According to r2SCAN+rVV10, BaInAlTe4 [#125] (T/K = 300) has a cutoff frequency for 50% of the phonon heat transport in 100 nm grains of 35 cm-1 and a cutoff frequency for 90% of the phonon heat transport in 100 nm grains of 81 cm-1.
According to r2SCAN+rVV10, BaSe2 [#15] (T/K = 300) has a cutoff frequency for 50% of the phonon heat transport in 100 nm grains of 42 cm-1 and a cutoff frequency for 90% of the phonon heat transport in 100 nm grains of 93 cm-1.
At the DFT (r2SCAN) level, YSc2N3 [#164] (T/K = 600) shows a cutoff frequency for 50% of the phonon heat transport in 100 nm grains of 157 cm-1 and a cutoff frequency for 90% of the phonon heat transport in 100 nm grains of 395 cm-1.
At the DFT (r2SCAN) level, Sr3Al2WO9 [#164] (T/K = 300) shows a cutoff frequency for 50% of the phonon heat transport in 100 nm grains of 132 cm-1 and a cutoff frequency for 90% of the phonon heat transport in 100 nm grains of 371 cm-1.